AsLa2Pd (110) in Cmcm, 8.1 Å film
functional: vdW-DF-cx
theoretical E_gap: 0.00 eV

Ir3V2Zn (110) in P4/mmm, 7.9 Å film
functional: HSE06
theoretical E_gap: 0.00 eV

As2Na5Rb in Immm
functional: PBEsol
theoretical E_gap: 0.00 eV

In4SSe3 in P2/m, isolated sheet, 1 layer
functional: HSE06+D3
theoretical E_gap: 2.42 eV